| Compound | Symmetry | System | Theory | Result |
|---|---|---|---|---|
| EuGaAl3 | I-4m2 | +1% isotropic strain within the (001) plane | PBEsol | largest spin moment on one atom 6.543 μB; energy relative to the unstrained cell 1.070 meV/atom; mean in-plane stress, positive in tension 0.900 GPa |
| MnGeS2 | C2/m | - | LDA (VWN)+U | largest spin moment on one atom 4.457 μB |